[r2SCAN meta-GGA] Mg₃Pt₁₂Cu [P4/mmm, no. 123]: 5d-projected local density of states at the Fermi level per eV per platinum atom = 0.86, 3d-projected local density of states at the Fermi level per eV per copper atom = 0.27
[r2SCAN meta-GGA] La₂Cu₃ [Cmcm, no. 63]: DOS at the Fermi level = 0.72 per eV per atom
[r2SCAN meta-GGA] Ti₂Cr₄Si₃C₃ [C2/c, no. 15]: ΔH_f = -0.39 eV/atom
[r2SCAN meta-GGA] BiTa3(PO4)6 [R3]: Bi 6s orbital occupancy per atom = 1.9, VBM-referenced center of mass of the occupied Bi 6s partial DOS = -6.93 eV, Bi 6p orbital occupancy per atom = 1.1, VBM-referenced center of mass of the occupied Bi 6p partial DOS = -5.02 eV, Ta 5d orbital occupancy per atom = 2.3, VBM-referenced center of mass of the occupied Ta 5d partial DOS = -5.26 eV
[r2SCAN meta-GGA] PdPtAl [P6₃/mmc, no. 194]: palladium electric field gradient (V_zz) = 4.57 ×10²¹ V/m², η_Q(Pd) = 0.00, Pd NQCC (absolute value) = 72.9 MHz, frequency of the uppermost Pd NQR line = 21.9 MHz, aluminum electric field gradient (V_zz) = 2.66 ×10²¹ V/m², η_Q(Al) = 0.00
[HSE06 hybrid DFT] Gd₅Y₁₁O₂₄ [P1, no. 1]: computed min. direct gap = 5.48 eV
[r2SCAN meta-GGA] SnV₂O₆ [P3̄1m, no. 162]: modulus of elasticity in shear = 114 GPa, elastic modulus (E) = 292 GPa, Poisson's ratio = 0.28, ρ_calc = 5.62 g/cm3, bulk modulus of elasticity = 224 GPa, Ranganathan–Ostoja-Starzewski anisotropy index = 0.13
[r2SCAN meta-GGA] Ca₂PdCu₃Sn₄ [P4̄m2, no. 115]: ε_2 at 0.5 eV excluding the intraband (Drude) term = 69, ε_2 at 0.75 eV excluding the intraband (Drude) term = 39, ε_2 at 1 eV excluding the intraband (Drude) term = 21, ε_2 at 1.25 eV excluding the intraband (Drude) term = 29, ε_2 at 1.5 eV excluding the intraband (Drude) term = 20, ε_2 at 2 eV excluding the intraband (Drude) term = 8.7
[r2SCAN meta-GGA] BiCuMo₂O₈ [P1, no. 1]: bulk modulus divided by modulus of rigidity = 2.04, longitudinal wave velocity = 4.76 km/s, transverse sound velocity = 2.59 km/s, mean acoustic wave velocity = 2.89 km/s, T_Debye = 365 K, minimum lattice thermal conductivity = 0.99 W m-1 K-1
[r2SCAN meta-GGA] Rh5GeB2 [Immm]: spectral width of the indefinite-permittivity range = 0.00 eV, average interband ε₂ between 800 and 2500 nm = 49
[r2SCAN meta-GGA] Pt₆Cu₂Al [P4₂/mnm, no. 136]: mean Bader atomic volume of platinum = 17.2 Å^3, mean Bader atomic volume of copper = 10.0 Å^3, mean Bader atomic volume of aluminum = 4.5 Å^3
[r2SCAN+rVV10 shifted to the HSE06 gap] C₁₄H₁₃BClF₂N₃O [P1̄, no. 2]: 589 nm refractive index along an indicatrix axis inclined at 47° to b = 1.57, real part of the refractive index at 589 nm with the electric field 23° off the a axis = 1.90, refractive index at 589 nm at 40° to the c axis = 3.63
[r2SCAN meta-GGA] La₂NiPd₄Ga₃ [P4̄m2, no. 115]: spectral width of the indefinite-permittivity range = 0.00 eV, average interband ε₂ between 800 and 2500 nm = 36
[r2SCAN meta-GGA] NaTl3W2O8 [P-3m1]: closest W–O contact distance = 1.78 Å, closest Na–O contact distance = 2.46 Å, closest Tl–O contact distance = 2.48 Å
[r2SCAN meta-GGA] Sc₆SiS₅ [C2/m, no. 12]: C11 = 176 GPa, C12 = 51.4 GPa, C13 = 66.1 GPa, C22 = 175 GPa, C23 = 68.6 GPa, C33 = 157 GPa
[r2SCAN+U] Y3Al3Cr2O12 [Ia-3d]: O NQCC (absolute value) = 2.05 MHz, frequency of the uppermost O NQR line = 0.561 MHz
[r2SCAN meta-GGA] KScSnF₆ [P3, no. 143]: K 3p orbital occupancy per atom = 6.0, VBM-referenced center of mass of the occupied K 3p partial DOS = -11.08 eV, Sc 3d orbital occupancy per atom = 1.0, VBM-referenced center of mass of the occupied Sc 3d partial DOS = -4.00 eV, Sn 5s orbital occupancy per atom = 1.8, VBM-referenced center of mass of the occupied Sn 5s partial DOS = -2.80 eV
[r2SCAN+rVV10] BaGdCuTe₂Se [Cmcm, no. 63]: magnitude of m_s(Gd) with SOC = 6.97 Bohr magnetons
[r2SCAN meta-GGA] La₂Ir₂Cu [Immm, no. 71]: density of states at the Fermi energy including spin-orbit interaction = 0.59 per eV per atom, E_coh (SOC) = 5.48 eV/atom
[r2SCAN meta-GGA] Ta₄BP [P4/mcc, no. 124]: unscreened Drude plasma frequency ħω_p = 3.73 eV, smallest principal Drude plasma energy ħω_p = 3.34 eV, lowest plasmon excitation energy = 22.44 eV, opaque-surface solar absorptance α_sol = 42 %, luminous transmittance of a 10 nm thick film = 20 %, spectral width of the indefinite-permittivity range = 0.00 eV
[r2SCAN meta-GGA] YOsH₅ [Cmcm, no. 63]: C44 = 35.4 GPa, C55 = 43.4 GPa, C66 = 46.4 GPa
[r2SCAN meta-GGA] Sc₃InCN [P3̄m1, no. 164] (remark: metallic, and in good metals electrons carry most of the heat): bulk modulus divided by modulus of rigidity = 1.66, longitudinal wave velocity = 6.24 km/s, transverse sound velocity = 3.61 km/s, mean acoustic wave velocity = 4.00 km/s, T_Debye = 473 K, minimum lattice thermal conductivity = 1.2 W m-1 K-1
[r2SCAN meta-GGA] RbNaOsF₆ [P312, no. 149]: mean Bader atomic volume of rubidium = 27.3 Å^3, mean Bader atomic volume of sodium = 8.3 Å^3, mean Bader atomic volume of osmium = 12.3 Å^3, mean Bader atomic volume of fluorine = 16.9 Å^3
[r2SCAN+rVV10 shifted to the HSE06 gap] Cs₂PdCrS₄ [Fddd, no. 70]: refractive index n (λ → ∞) = 2.67, high-frequency dielectric constant = 7.14, index of refraction at 589 nm = 3.09, birefringence in the long-wavelength limit = 0.520, birefringence at 589 nm = 1.596, direct absorption onset at α = 1 μm⁻¹ = 1.17 eV
[r2SCAN+rVV10] K2Cu2PaSe4 [C2/m]: magnitude of m_s(Pa) with SOC = 0.89 Bohr magnetons
[r2SCAN meta-GGA] YZr₂Cu₄Ge₄ [Immm, no. 71]: ΔH_f = -0.57 eV/atom
[r2SCAN meta-GGA] Mn₂Ni₅Zn₂ [C2/m, no. 12]: mean Bader atomic volume of manganese = 10.7 Å^3, mean Bader atomic volume of nickel = 12.4 Å^3, mean Bader atomic volume of zinc = 11.5 Å^3
[r2SCAN meta-GGA] HfCrAs2 [P-3m1]: mean Bader atomic volume of hafnium = 14.2 Å^3, mean Bader atomic volume of chromium = 11.2 Å^3, mean Bader atomic volume of arsenic = 24.2 Å^3
[r2SCAN meta-GGA] ScZr₄Ru₅ [P4/mmm, no. 123]: optical dielectric constant (real part, 633 nm) = 2.9, imaginary part of the dielectric function at 633 nm = 23
[r2SCAN meta-GGA] TaNb2Ru [P4/mmm]: average QTAIM charge of Ta = -0.02 e, average QTAIM charge of Nb = 0.61 e, average QTAIM charge of Ru = -1.20 e
[r2SCAN meta-GGA] Pd₂AgAu₅ [Pbam, no. 55]: absorption cross section per unit volume of a small sphere in water from 400 to 700 nm = 20 μm²/μm³, absorption cross section per unit volume of a small sphere in water from 700 to 1350 nm = 5.5 μm²/μm³
[r2SCAN+rVV10] Rb₂Sc₂NpSe₆ [C2/m, no. 12]: density-of-states mass of conduction electrons = 5.9 mₑ, effective density of states in the conduction band at 300 K = 3.6e+20 per cm³, separation between the lowest conduction band and the next one of the same spin = 0.00 eV, m_h* = 5.7 mₑ, m_h* (DOS) = 7.0 mₑ, N_V (300 K) = 4.6e+20 per cm³